DFT results

1. Ag₃BiS₄ (I4̄2m, No. 121): r²SCAN average volume per atom 24.9 Å³ per atom
2. VTa₄TiC₆ (P3̄m1, No. 164): PET-OMAD-S (machine-learned potential) (remark: without LO-TO splitting) highest optical phonon frequency at Γ 703 cm^-1
3. MoSi2-type Ti2Pd (I4/mmm), +1.5% biaxial strain in the (110) plane, other dimensions held: WC DOS within ~0.2 eV of EF 0.677 states/eV per atom, mean Fermi speed 3.889 10⁵ m/s
4. Mg₃Y₃IrSi₂ (P6̄2m, No. 189): PBEsol resistivity ρ at 300 K 37.2 micro-ohm cm
5. rock-salt zirconium mononitride (Fm3̄m, No. 225), (111) biaxial strain, ε = -1.5%: r²SCAN lattice constant a 4.561 Å, mass per unit volume 7.369 g/cm3, average nearest-neighbor distance 2.281 Å, shortest N nearest-neighbour distance 2.281 Å, maximum first-shell bond length around nitrogen 2.281 Å, lattice strain Δd/d0 of the (111) planes 1.350 %; vs experiment: unstrained ZrN (fcc, Fm-3m): density 7.09 g/cm³; unstrained ZrN (rock salt, Fm-3m): a = 4.61 Å
6. Ta5NbS4 (Cmmm): rVV10 (remark: doubtful) DOS within ~0.4 eV of EF 0.524 states/eV per atom
7. ordered Sn₀.₃₇₅Si₀.₁₂₅Ge₀.₅ (Amm2, No. 38): vdW-DF-cx average volume per atom 27.3 Å³ per atom
8. GaBNP (P3m1, No. 156): r²SCAN-L average volume per atom 11.9 Å³ per atom
9. Sr2ZnWO6 (I4/m): PBEsol mean high-frequency relative permittivity 4.845, static refractive index n(0) averaged over directions 2.201, birefringence (ne − no) 0.010, lowest zone-centre optic mode frequency (negative when imaginary) -28.48 cm^-1
10. Mg4ZnS2SeTe2 (Cm): r²SCAN static dielectric constant ε0 7.8
11. GaAl3Sb3As (Pmm2): PET-MAD-S 1.6 (machine-learned potential) average volume per atom 27.7 Å³ per atom
12. ordered Zr₀.₅Ti₀.₅Fe (P4/mmm, No. 123): HSE06 (remark: without LO-TO splitting) highest optical phonon frequency at Γ 361 cm^-1
13. WPt₂ (Cmcm, No. 63): HSE06 theoretical electronic band gap 0.00 eV
14. ordered Cd₀.₂₅Hg₀.₅Zn₀.₂₅Te (I4̄, No. 82): r²SCAN me* 0.04 m_e
15. Cu2ZnSiS2Te2 (C2), +0.75% biaxial strain in the (001) plane: PBEsol average volume per atom 21.5 Å³ per atom
16. MgCu₂Ga (P4/mmm, No. 123), under +1.2% shear between [100] and [001]: HSE06 lowest zone-centre optic mode frequency (negative when imaginary) 78.18 cm^-1
17. AgCaScF₆ (P3, No. 143): r²SCAN VRH shear modulus G 41.06 GPa, Hill-averaged Young's modulus 109.2 GPa, elastic tensor component C11 150.3 GPa, elastic tensor component C12 76.76 GPa, elastic tensor component C13 87.17 GPa
18. CaLaS₂ (R3̄m, No. 166): HSE06 DOS within ~0.2 eV of EF 0.319 states/eV per atom, mean Fermi speed 6.628 10⁵ m/s
19. Ag₂HgSiSeTe₃ (Cm, No. 8): PBEsol average volume per atom 29.0 Å³ per atom
20. ordered Sn₀.₅Ge₁.₅C₃ (I4̄m2, No. 119): HSE06 (remark: doubtful) theoretical direct gap Eg,dir 0.403 eV
21. Sr2H2O2ClBr (P3m1): HSE06 lattice constant a 4.178 Å, unit-cell parameter c 10.35 Å, mass per unit volume 3.445 g/cm3, average nearest-neighbor distance 1.830 Å
22. LaSnN (P4/nmm, No. 129): PBEsol (remark: doubtful) resistivity ρ at 300 K 69.3 micro-ohm cm
23. Cd3In2GaAs3S3 (Cm): BEEF-vdW (remark: doubtful: it includes the strain energy of another functional's geometry) ΔEf -0.45 eV atom⁻¹
24. Sc₃N (R3̄c, No. 167): PBEsol theoretical electronic band gap 0.00 eV